{"compound": "LiIr2AgO6", "space_group": "R3", "system": "neutral Ag-on-Li antisite, 40-atom cell", "method": "PBEsol", "average DOS within approximately ±0.4 eV of the Fermi level [states/eV per atom]": 0.671}
{"compound": "Pd2Ni2GeSi", "space_group": "P4mm", "method": "r2SCAN", "average DOS within approximately ±0.4 eV of the Fermi level [states/eV per atom]": 0.194}
{"compound": "Ag3Al4Ni5Ti4", "space_group": "P-43m", "method": "r²SCAN+rVV10", "average DOS within approximately ±0.4 eV of the Fermi level [states/eV per atom]": 0.576}
{"compound": "Sc3Si5", "space_group": "P1", "system": "neutral point defect V(Sc) (10-fold site), 32-atom supercell", "method": "PBEsol", "average DOS within approximately ±0.4 eV of the Fermi level [states/eV per atom]": 0.366}
{"compound": "PtY2Zn5", "space_group": "P21/m", "system": "point defect Au(Zn) (9-fold site), 1 out of 20", "method": "vdW-DF3-opt1", "average DOS within approximately ±0.4 eV of the Fermi level [states/eV per atom]": 0.504}
{"compound": "CoNi6Pt", "space_group": "P4/mmm", "method": "r2SCAN", "average DOS within approximately ±0.4 eV of the Fermi level [states/eV per atom]": 1.091, "spin polarization around the Fermi energy [%]": -71.04, "maximum local spin moment [μ_B]": 2.028}
{"compound": "CaO4Ti2", "space_group": "Cmcm", "system": "point defect Al(Ti), 1 out of 12", "method": "GAM", "average DOS within approximately ±0.4 eV of the Fermi level [states/eV per atom]": 0.478}
{"compound": "Co2Fe2Ni2PdPt", "space_group": "P2/m", "method": "PBEsol", "average DOS within approximately ±0.4 eV of the Fermi level [states/eV per atom]": 0.931, "spin polarization around the Fermi energy [%]": -59.45, "maximum local spin moment [μ_B]": 2.818, "mixing energy relative to CoFePdNi and CoFePtNi in the P2/m structure [meV atom⁻¹]": -1.204}
{"compound": "Ge2Mn6P", "space_group": "P-62m", "system": "point defect In(Ge), 1 out of 6", "method": "optB88-vdW", "average DOS within approximately ±0.4 eV of the Fermi level [states/eV per atom]": 0.883, "spin polarization around the Fermi energy [%]": 39.94, "net spin magnetisation per cell [μ_B]": 26.48, "maximum local spin moment [μ_B]": 2.714}
{"compound": "GePtSc", "space_group": "Pnma", "method": "LDA", "average DOS within approximately ±0.4 eV of the Fermi level [states/eV per atom]": 0.446}
{"compound": "FeNiPt2", "space_group": "P4/mmm", "method": "PBEsol", "average DOS within approximately ±0.4 eV of the Fermi level [states/eV per atom]": 0.944, "spin polarization around the Fermi energy [%]": -51.61, "maximum local spin moment [μ_B]": 3.179}
{"compound": "Co5Zr", "space_group": "F-43m", "system": "point defect Ni(Co) (16-fold site), 1 out of 20", "method": "PBEsol", "average DOS within approximately ±0.4 eV of the Fermi level [states/eV per atom]": 1.380, "spin polarization around the Fermi energy [%]": -67.92, "net spin magnetisation per cell [μ_B]": 24.89, "maximum local spin moment [μ_B]": 1.673}
{"compound": "GaIn2Mg3", "space_group": "Cmmm", "method": "PBEsol", "average DOS within approximately ±0.4 eV of the Fermi level [states/eV per atom]": 0.374}
{"compound": "Al2GaMgZn", "space_group": "I4mm", "system": "point defect Li(Mg), 1 out of 5", "method": "LDA", "average DOS within approximately ±0.4 eV of the Fermi level [states/eV per atom]": 0.236}
{"compound": "Hf3VC4", "space_group": "Pm-3m", "system": "Ti substituting for Hf, 1 in 12", "method": "HSE03", "average DOS within approximately ±0.4 eV of the Fermi level [states/eV per atom]": 0.261}
{"compound": "A15 Nb3Pt", "space_group": "Pm-3n", "system": "point defect Mn(Pt), 1 out of 8", "method": "PBEsol", "average DOS within approximately ±0.4 eV of the Fermi level [states/eV per atom]": 1.001}
{"compound": "Ca2Mg5Y", "space_group": "I4/mmm", "system": "neutral Ca vacancy, 32-atom cell", "method": "HSE12s", "average DOS within approximately ±0.4 eV of the Fermi level [states/eV per atom]": 0.622}
{"compound": "F6KPt", "space_group": "R-3m", "method": "r2SCAN", "average DOS within approximately ±0.4 eV of the Fermi level [states/eV per atom]": 0.911}
{"compound": "Al9BaFe2", "space_group": "P6/mmm", "system": "neutral point defect Al(Fe), 24-atom supercell", "method": "r2SCAN", "average DOS within approximately ±0.4 eV of the Fermi level [states/eV per atom]": 0.286}
{"compound": "AlCo2Zr2", "space_group": "Immm", "method": "r²SCAN+rVV10+SOC", "average DOS within approximately ±0.4 eV of the Fermi level [states/eV per atom]": 0.837}
{"compound": "O4TiW", "space_group": "I-4m2", "system": "point defect F(O) (next to 2 Ti and 1 W), dopant: F, 5%", "method": "PBEsol", "remark": "doubtful: the cell isn't fully relaxed", "average DOS within approximately ±0.4 eV of the Fermi level [states/eV per atom]": 0.260}
{"compound": "MoNb10", "space_group": "C2/m", "method": "HSE06", "average DOS within approximately ±0.4 eV of the Fermi level [states/eV per atom]": 1.124}
{"compound": "Mg14InBi", "space_group": "P-6m2", "system": "neutral Mg vacancy (next to 1 Bi, 1 In and 10 Mg), 48-atom cell", "method": "vdW-DF-cx", "remark": "doubtful", "average DOS within approximately ±0.4 eV of the Fermi level [states/eV per atom]": 0.412}
{"compound": "Ni7Ti", "space_group": "Fm-3m", "method": "PBEsol", "average DOS within approximately ±0.4 eV of the Fermi level [states/eV per atom]": 1.339, "spin polarization around the Fermi energy [%]": -22.60, "maximum local spin moment [μ_B]": 0.423}
{"compound": "ZrSnS2Te2", "space_group": "P3m1", "system": "Bi substituting for Sn (next to 6 S), 1 in 8", "method": "rVV10", "average DOS within approximately ±0.4 eV of the Fermi level [states/eV per atom]": 0.414}
{"compound": "B4UW", "space_group": "Cmmm", "method": "r2SCAN", "average DOS within approximately ±0.4 eV of the Fermi level [states/eV per atom]": 0.477, "spin polarization around the Fermi energy [%]": 27.27, "maximum local spin moment [μ_B]": 1.736}
{"compound": "Y2Rh3Au", "space_group": "R-3m", "system": "In substituting for Au, 1 in 4", "method": "LDA", "average DOS within approximately ±0.4 eV of the Fermi level [states/eV per atom]": 0.786}
{"compound": "CaNRh", "space_group": "P42/mmc", "system": "point defect Mn(Rh), 1 out of 8", "method": "TM", "average DOS within approximately ±0.4 eV of the Fermi level [states/eV per atom]": 0.402, "spin polarization around the Fermi energy [%]": -0.18, "net spin magnetisation per cell [μ_B]": 2.667, "maximum local spin moment [μ_B]": 3.219}
{"compound": "N4ScZr3", "space_group": "Pm-3m", "method": "N12", "average DOS within approximately ±0.4 eV of the Fermi level [states/eV per atom]": 0.305}
{"compound": "YPtPdIn", "space_group": "P63mc", "method": "r2SCAN", "average DOS within approximately ±0.4 eV of the Fermi level [states/eV per atom]": 0.515}
{"compound": "2H-Se2Ta", "system": "point defect Ca(Ta), 1 out of 8", "method": "r2SCAN", "average DOS within approximately ±0.4 eV of the Fermi level [states/eV per atom]": 0.539}
{"compound": "BaCoSi", "space_group": "P4/nmm", "method": "TM", "average DOS within approximately ±0.4 eV of the Fermi level [states/eV per atom]": 0.695, "maximum local spin moment [μ_B]": 0.000}